## Bi3Ir in #62
r2SCAN+D4 results
worst-axis ρλ product: 39.1 10⁻¹⁶ Ω m²
ratio of the largest to the intermediate principal plasma frequency: 1.41